Q: What does vdW-DF2 give for a Ta-on-Mn substitution (Ta(Mn)) (site 1 of 2) in ZnMnSiO5 (No. 2) (1 of 4 replaced) (remark: not the ground state)?
A: The total spin moment per cell is 9.988 μ_B and the maximum site-projected spin moment is 3.128 μ_B.